Q: What does GFN1-xTB (tight binding) give for GaAl7N2As6 (Pm)?
A: The mean atomic volume is 19.3 A^3/atom.

Task: estimate the r2SCAN+D3(BJ) result for oxygen difluoride (OF2) (No. 62) (remark: doubtful: the pseudopotential, basis or grid may have caused an error).
Answer: mean atomic volume 13.1 A^3/atom